Computed values

Q: What does DFT (r2SCAN) give for Hf3FeAl12 (P4/mmm, tetragonal)?
A: The intraband plasma frequency is 3.52 eV, the root-mean-square Fermi velocity is 4.98 ×10⁵ m/s, the ρλ is 21.6 ×10⁻¹⁶ Ω m², the plasma frequency along the direction where it is lowest is 2.85 eV, the Drude plasma energy (maximum over directions) is 3.81 eV and the ρ_0λ along the best axis is 19.1 ×10⁻¹⁶ Ω m².

Task: estimate the DFT (r2SCAN) result for Ca6Ge5N2 (Pmmn, orthorhombic).
Answer: intraband plasma frequency 2.02 eV, root-mean-square Fermi velocity 5.57 ×10⁵ m/s, ρλ 67.9 ×10⁻¹⁶ Ω m², plasma frequency along the direction where it is lowest 0.49 eV, Drude plasma energy (maximum over directions) 3.36 eV and ρ_0λ along the best axis 24.5 ×10⁻¹⁶ Ω m²

Task: estimate the DFT (r2SCAN) result for ZnAlB (P3m1, trigonal).
Answer: intraband plasma frequency 6.64 eV, root-mean-square Fermi velocity 10.5 ×10⁵ m/s, ρλ 13.0 ×10⁻¹⁶ Ω m², plasma frequency along the direction where it is lowest 4.98 eV, Drude plasma energy (maximum over directions) 7.34 eV and ρ_0λ along the best axis 11.3 ×10⁻¹⁶ Ω m²

Task: estimate the DFT (r2SCAN) result for Y2HfAs3 (I4/mmm, tetragonal).
Answer: intraband plasma frequency 4.28 eV, root-mean-square Fermi velocity 7.92 ×10⁵ m/s, ρλ 21.9 ×10⁻¹⁶ Ω m², plasma frequency along the direction where it is lowest 4.20 eV, Drude plasma energy (maximum over directions) 4.43 eV and ρ_0λ along the best axis 21.5 ×10⁻¹⁶ Ω m²

Q: What does DFT (r2SCAN) give for Sc5Ir2In4 (Pbam)?
A: The intraband plasma frequency is 3.12 eV, the root-mean-square Fermi velocity is 4.19 ×10⁵ m/s, the ρλ is 23.4 ×10⁻¹⁶ Ω m², the plasma frequency along the direction where it is lowest is 2.37 eV, the Drude plasma energy (maximum over directions) is 4.19 eV and the ρ_0λ along the best axis is 15.3 ×10⁻¹⁶ Ω m².

Task: estimate the DFT (r2SCAN) result for Ta4Ru (I4/m, tetragonal).
Answer: intraband plasma frequency 5.13 eV, root-mean-square Fermi velocity 5.50 ×10⁵ m/s, ρλ 11.2 ×10⁻¹⁶ Ω m², plasma frequency along the direction where it is lowest 4.68 eV, Drude plasma energy (maximum over directions) 5.94 eV and ρ_0λ along the best axis 8.07 ×10⁻¹⁶ Ω m²

Task: estimate the DFT (r2SCAN) result for Y4Rh3Ga16 (P4/mmm).
Answer: intraband plasma frequency 2.72 eV, root-mean-square Fermi velocity 5.72 ×10⁵ m/s, ρλ 39.8 ×10⁻¹⁶ Ω m², plasma frequency along the direction where it is lowest 1.87 eV, Drude plasma energy (maximum over directions) 3.05 eV and ρ_0λ along the best axis 32.6 ×10⁻¹⁶ Ω m²

Q: What does DFT (r2SCAN) give for ScCuZn3 (P21/m, monoclinic)?
A: The intraband plasma frequency is 4.50 eV, the root-mean-square Fermi velocity is 5.63 ×10⁵ m/s, the ρλ is 14.3 ×10⁻¹⁶ Ω m², the plasma frequency along the direction where it is lowest is 3.52 eV, the Drude plasma energy (maximum over directions) is 5.16 eV and the ρ_0λ along the best axis is 10.9 ×10⁻¹⁶ Ω m².

Task: estimate the DFT (r2SCAN) result for In5Ga2Sn4 (C2/m, monoclinic).
Answer: intraband plasma frequency 6.68 eV, root-mean-square Fermi velocity 10.2 ×10⁵ m/s, ρλ 12.3 ×10⁻¹⁶ Ω m², plasma frequency along the direction where it is lowest 6.49 eV, Drude plasma energy (maximum over directions) 6.95 eV and ρ_0λ along the best axis 11.5 ×10⁻¹⁶ Ω m²

Task: estimate the DFT (r2SCAN) result for ScMgAl2 (Cmcm, orthorhombic).
Answer: intraband plasma frequency 4.31 eV, root-mean-square Fermi velocity 6.54 ×10⁵ m/s, ρλ 18.5 ×10⁻¹⁶ Ω m², plasma frequency along the direction where it is lowest 4.04 eV, Drude plasma energy (maximum over directions) 4.57 eV and ρ_0λ along the best axis 17.5 ×10⁻¹⁶ Ω m²

Q: What does DFT (r2SCAN) give for Hf5Mn4Pd (P4/mmm)?
A: The intraband plasma frequency is 3.19 eV, the root-mean-square Fermi velocity is 3.46 ×10⁵ m/s, the ρλ is 17.9 ×10⁻¹⁶ Ω m², the plasma frequency along the direction where it is lowest is 0.90 eV, the Drude plasma energy (maximum over directions) is 3.85 eV and the ρ_0λ along the best axis is 12.3 ×10⁻¹⁶ Ω m².

Q: What does DFT (r2SCAN) give for La4CoAu2 (C2/m, monoclinic)?
A: The intraband plasma frequency is 2.71 eV, the root-mean-square Fermi velocity is 2.96 ×10⁵ m/s, the ρλ is 21.8 ×10⁻¹⁶ Ω m², the plasma frequency along the direction where it is lowest is 2.27 eV, the Drude plasma energy (maximum over directions) is 3.18 eV and the ρ_0λ along the best axis is 16.6 ×10⁻¹⁶ Ω m².